DFT results

Task: estimate the r2SCAN meta-GGA result for YNiRu2B (P4/mmm).
Answer: nearest-neighbour Ni–B distance 1.98 angstrom, nearest-neighbour Ru–B distance 2.10 angstrom and nearest-neighbour Y–Ru distance 2.88 angstrom

Task: estimate the r2SCAN meta-GGA result for Mg2Zn3Ga2 (C2/m).
Answer: ωp 6.68 eV, RMS Fermi velocity 11.0 ×10⁵ m/s, λ × ρ0 12.9 ×10⁻¹⁶ Ω m², minimum plasma frequency 4.71 eV, largest intraband plasma frequency 7.73 eV and ρλ product along the best axis 10.2 ×10⁻¹⁶ Ω m²